{"compound": "Sc6Sn2C", "space_group": "Fm-3m", "system": "(111) surface, ending in Sc3Sn over C", "method": "r2SCAN meta-GGA", "electron work function [eV]": 3.67}
{"compound": "EuGe2-type strontium digermanide(011̄1) surface", "system": "terminated by Ge over Sr", "method": "r2SCAN meta-GGA", "electron work function [eV]": 3.72}
{"compound": "Ca₂Ga₃Rh₄Zn(001) surface", "space_group": "P4̄m2", "system": "terminated by half a layer of Ca over Rh", "method": "r2SCAN meta-GGA", "electron work function [eV]": 3.04}
{"compound": "MgPd₅Sc₄(001) surface", "space_group": "P4/mmm", "system": "terminated by Mg over Pd", "method": "r2SCAN meta-GGA", "electron work function [eV]": 3.25}
{"compound": "CuSiTi(210) surface", "space_group": "Pnma", "system": "terminated by Si over Ti", "method": "r2SCAN meta-GGA", "electron work function [eV]": 4.58}
{"compound": "Ag₄Ba₃Cu₂(100) surface", "space_group": "C2/m", "system": "terminated by half a layer of Ba over Ag", "method": "r2SCAN meta-GGA", "electron work function [eV]": 2.67}
{"compound": "AgCaMg(100) surface", "space_group": "Pnma", "system": "terminated by Ag over Mg", "method": "r2SCAN meta-GGA", "electron work function [eV]": 3.61}
{"compound": "FeNiRh4Al2", "space_group": "P4/mmm", "system": "(001) surface, ending in NiAl over 2 Rh", "method": "r2SCAN meta-GGA", "electron work function [eV]": 3.89}
{"compound": "Gd₂Tl(112̄0) surface", "space_group": "P6₃/mmc", "system": "terminated by Gd₂Tl over Gd₂Tl", "method": "r2SCAN meta-GGA", "electron work function [eV]": 3.36}
{"compound": "Ca9Bi3N2", "space_group": "P-3m1", "system": "(10-10) surface, ending in half a plane of CaBi over 2 Ca", "method": "r²SCAN+rVV10", "electron work function [eV]": 2.98}
{"compound": "Ba₂In₄IrNi(001) surface", "space_group": "Amm2", "system": "terminated by half a layer of Ba over 2 In", "method": "r2SCAN meta-GGA", "electron work function [eV]": 2.62}
{"compound": "GaV₇(101) surface", "space_group": "I4/mmm", "system": "terminated by Ga over V", "method": "r2SCAN meta-GGA", "electron work function [eV]": 4.61}